DFT results

## P2SSe2 (C2/m, No. 12), P = 0.5 GPa
r²SCAN+D3(BJ) results
average volume per atom: 21.5 Å³ per atom

## WGeO4 (P4/mmm, No. 123), P = 12 GPa
GGA-PBEsol results
average volume per atom: 9.1 Å³ per atom

## Hf2CrMn (Fm-3m), -3% uniaxial strain along [111]
LDA results
average volume per atom: 15.0 Å³ per atom

## AgBGe4N4 (P-43m, No. 215)
BLYP results
average volume per atom: 33.1 Å³ per atom

## Cu2CoGaSe4 (Fmm2, No. 42), parallel magnetic moments
GGA-PBEsol results
average volume per atom: 20.5 Å³ per atom

## Hf4VMoN4 (Cm, No. 8)
HSE results
average volume per atom: 12.6 Å³ per atom

## La4BiSbS4 (P4/mmm, No. 123)
GGA-PBEsol results
average volume per atom: 29.5 Å³ per atom

## C10H10AuN2Se8 (P-1, No. 2)
rev-vdW-DF2 results
remark: doubtful: the cell isn't fully relaxed
average volume per atom: 15.0 Å³ per atom